Simulation summary

- rhombohedral intermetallic Ta3W3Mo in #160, neutral V_Ta center (next to 2 Ta and 6 W), calculated in a cell of 28 atoms: r2SCAN mean radial displacement of the defect's first coordination shell (positive outward) -0.076 angstrom, max. displacement of host atoms 0.122 angstrom
- monoclinic yttrium scandium indium nitride (YSc3In3N7) in #8, neutral V_In center (site 1 of 3), calculated in a cell of 42 atoms: r2SCAN mean radial displacement of the defect's first coordination shell (positive outward) 0.118 angstrom, max. displacement of host atoms 0.136 angstrom
- triclinic platinum palladium germanide (Pt4Pd5Ge4) in #2, neutral V_Pt center, calculated in a cell of 26 atoms: r2SCAN mean radial displacement of the defect's first coordination shell (positive outward) -0.088 angstrom, max. displacement of host atoms 0.160 angstrom
- CuCd2InSe4 in Cm, neutral Cd-on-In antisite, 32-atom cell: r2SCAN mean radial displacement of the defect's first coordination shell (positive outward) 0.022 angstrom, max. displacement of host atoms 0.082 angstrom
- LaCu4Al8 in Immm, neutral La-on-Al antisite (site 2 of 4), 26-atom cell: r2SCAN mean radial displacement of the defect's first coordination shell (positive outward) 0.106 angstrom, max. displacement of host atoms 0.208 angstrom
- MgHfPt2Sb2 in Fdd2, neutral Mg-on-Pt antisite, 24-atom cell: r2SCAN mean radial displacement of the defect's first coordination shell (positive outward) 0.087 angstrom, max. displacement of host atoms 0.302 angstrom
- orthorhombic strontium calcium gallium germanide (Sr2CaGa2Ge2) in #71, neutral Ca_Sr center, calculated in a cell of 35 atoms: r2SCAN mean radial displacement of the defect's first coordination shell (positive outward) -0.035 angstrom, max. displacement of host atoms 0.051 angstrom
- triclinic indium gallium antimonide (In2Ga5Sb7) in #1, neutral V_Sb center (site 3 of 7), calculated in a cell of 28 atoms: r2SCAN mean radial displacement of the defect's first coordination shell (positive outward) -0.321 angstrom, max. displacement of host atoms 1.399 angstrom
- tetragonal intermetallic Cr2Co in #139, neutral V_Cr center, calculated in a cell of 27 atoms: r2SCAN mean radial displacement of the defect's first coordination shell (positive outward) -0.027 angstrom, max. displacement of host atoms 0.144 angstrom
- rhombohedral titanium niobium molybdenum carbide (Ti4NbMo3C4) in #160, neutral Mo_Ti center (site 1 of 2), calculated in a cell of 24 atoms: r2SCAN mean radial displacement of the defect's first coordination shell (positive outward) 0.001 angstrom, max. displacement of host atoms 0.031 angstrom
- monoclinic intermetallic AuAgCuIn3 in #12, neutral V_Cu center, calculated in a cell of 36 atoms: r2SCAN mean radial displacement of the defect's first coordination shell (positive outward) -0.067 angstrom, max. displacement of host atoms 0.205 angstrom
- cubic intermetallic CaAu7 in #225, neutral Ca_Au center (next to 10 Au and 2 Ca), calculated in a cell of 32 atoms: r2SCAN mean radial displacement of the defect's first coordination shell (positive outward) 0.038 angstrom, max. displacement of host atoms 0.163 angstrom
- monoclinic GeSi6C6Sn in #8, neutral V_Si center (site 2 of 6), calculated in a cell of 28 atoms: r2SCAN mean radial displacement of the defect's first coordination shell (positive outward) 0.028 angstrom, max. displacement of host atoms 1.812 angstrom
- rhombohedral rubidium yttrium indium chloride (RbYIn2Cl6) in #146, neutral V_In center (site 1 of 2), calculated in a cell of 30 atoms: PBEsol mean radial displacement of the defect's first coordination shell (positive outward) 0.224 angstrom, max. displacement of host atoms 0.328 angstrom
- cubic intermetallic ScNbCo4 in #216, neutral V_Sc center, calculated in a cell of 24 atoms: r2SCAN mean radial displacement of the defect's first coordination shell (positive outward) -0.084 angstrom, max. displacement of host atoms 0.316 angstrom
- cubic intermetallic PtPdAuBi in #216, neutral V_Pd center, calculated in a cell of 32 atoms: PBEsol mean radial displacement of the defect's first coordination shell (positive outward) -0.037 angstrom, max. displacement of host atoms 0.052 angstrom